compound & theory & remark & activation barrier from reactants adsorbed at infinite separation [eV] \\
\hline
formation of cyclo[C(CHCH$_3$)CHCHCHCH]* and OH* from adsorbed ethylcyclopentadienyl and O* on Ru(0001) & RPBE//rev-vdW-DF2 & - & 1.34 \\
the reaction MoOCl3* + Al* → MoOCl2* + AlCl* on Mo(110) & rev-vdW-DF2 & this method missed its lab check; the saddle is mainly another motion than the bond's breaking; further bonds break past the saddle & 0.48 \\